Simulation summary

| formula | space group | case | theory | calculated band gap [eV] | expt. |
|---|---|---|---|---|---|
| orthorhombic Al₃B₅N₈ | Pmm2 | pressurized to 4.5 GPa | PBE0@PBE | 4.98 | - |
| orthorhombic Pd₃Nb₂Se₈ | Pbam | +2% (001) biaxial strain | r²SCAN | 0.74 | - |
| trigonal YGa₂Al₃N₆ | P3m1 | - | RPBE | 2.40 | - |
| NaHg2 | Fd-3m | at 2.5 GPa | GGA-PBE | 0.00 | NaHg2 (hexagonal, P6/mmm) at ambient pressure: band gap = 0 eV (a metal, no gap) |
| trigonal TiSnS₄ | P3m1 | +2% (0001) biaxial strain | PBE+D3(BJ) | 0.36 | - |
| orthorhombic CaAl₂HfO₆ | Imm2 | pressurized to 6 GPa | HSE06@PBE | 6.06 | - |
| 6H-SiC | P63mc | - | LAK | 2.84 | band gap = 2.86 eV (α (mainly 6H), 298 K) |
| trigonal Mg₂CdZnTe₄ | P3m1 | P3m1 ordering, 10% unlike pairs | GGA-PBEsol | 1.19 | - |
| tetragonal ordered Ge₂.₅Si₀.₅N₄ | I4̄ | - | optB88-vdW | 1.92 | - |
| orthorhombic niobium(V) oxide | Pbam | -1.5% (001) biaxial strain | HSE | 3.91 | Nb2O5 (phase not stated): band gap = 3.4 eV (n-type) |
| rhombohedral Zr₂IrAuSn₂ | R3m | - | DFT-LDA | 1.16 | - |
| monoclinic TaNbO₅ | P2/m | -1.5% (100) biaxial strain | PBE0@PBE | 5.33 | - |
| ZnSn3O4 | P4mm | at 1.5 GPa | optB88-vdW | 0.84 | - |
| tetragonal Ca₂TiSiO₆ | P4/mmm | P4/mmm ordering, 67% unlike pairs | revPBE | 2.25 | - |
| trigonal HfSSe | P3̄m1 | P3̄m1 ordering, 12% unlike pairs | HSE06@PBE | 1.13 | - |
| titania-B | - | +1.2% axial strain in the [010] direction | GFN1-xTB (tight binding) | 2.08 | TiO2 (TiO2 (B), C2/m): band gap = 3.0 eV (n-type) |